Computed values

Y3Co7Pt2 (space group R-3m)
functional: r2SCAN
minimum optical phonon frequency ω_min at the Γ point (imaginary modes negative): 45.32 cm-1

PtPd2Au (space group P4/mmm, tetragonal)
functional: HSE12s+SOC
minimum optical phonon frequency ω_min at the Γ point (imaginary modes negative): 77.11 cm-1

InAl4BAs6 (space group Cm)
functional: PET-MAD-S 1.6 (machine-learned potential)
minimum optical phonon frequency ω_min at the Γ point (imaginary modes negative): 48.30 cm-1

C28H16S2 (space group P21/c), at 3 GPa
functional: PET-OMAD-S+D3(BJ) (machine-learned potential)
minimum optical phonon frequency ω_min at the Γ point (imaginary modes negative): 26.15 cm-1

Mo4Ru5Ag (space group C2/m, monoclinic)
functional: PET-MAD-S 1.6 (machine-learned potential)
minimum optical phonon frequency ω_min at the Γ point (imaginary modes negative): 65.47 cm-1

Ti2IrPtCu2Al2 (space group P-4m2, tetragonal)
functional: PET-OMat-S (machine-learned potential)
minimum optical phonon frequency ω_min at the Γ point (imaginary modes negative): 49.32 cm-1

Nb5MoPt4 (space group P4/mmm, tetragonal)
functional: SevenNet-l3i5 (machine-learned potential)
minimum optical phonon frequency ω_min at the Γ point (imaginary modes negative): 46.00 cm-1

NaH6PO6 (space group P212121, orthorhombic), at 2.5 GPa
functional: r2SCAN
minimum optical phonon frequency ω_min at the Γ point (imaginary modes negative): 69.48 cm-1
⟨ε∞⟩: 2.253
isotropically averaged refractive index n(λ → ∞): 1.501
expt.: NaH6PO6 (P212121) at ambient pressure: refractive index 1.4629 (at 589 nm)

CuInSn6 (space group R-3)
functional: r2SCAN
remark: doubtful: it relaxed to a cell whose proportions differ from the given one's by over 8%
minimum optical phonon frequency ω_min at the Γ point (imaginary modes negative): 31.71 cm-1

C32H30O8S2 (space group P-1), at 0.5 GPa
functional: PET-OMAD-S+D3(BJ) (machine-learned potential)
minimum optical phonon frequency ω_min at the Γ point (imaginary modes negative): 29.85 cm-1

B6P3BiSb2 (space group P3m1, trigonal)
functional: MACE-MPA-0 (machine-learned potential)
minimum optical phonon frequency ω_min at the Γ point (imaginary modes negative): 56.20 cm-1

Sc4RhNi2Zn (space group R-3m, rhombohedral)
functional: PBEsol
minimum optical phonon frequency ω_min at the Γ point (imaginary modes negative): 93.07 cm-1

Cr3Fe (space group Pm-3n, cubic)
functional: r2SCAN
remark: doubtful
minimum optical phonon frequency ω_min at the Γ point (imaginary modes negative): 150.2 cm-1

MgPb3TeSe3 (space group Pm, monoclinic)
functional: PET-OMAD-S (machine-learned potential)
minimum optical phonon frequency ω_min at the Γ point (imaginary modes negative): 32.11 cm-1

CoNiCu3 (space group Imm2)
functional: EAM (force field)
minimum optical phonon frequency ω_min at the Γ point (imaginary modes negative): 97.66 cm-1

ZrPt2S3Se3 (space group P3m1)
functional: rVV10
minimum optical phonon frequency ω_min at the Γ point (imaginary modes negative): 27.24 cm-1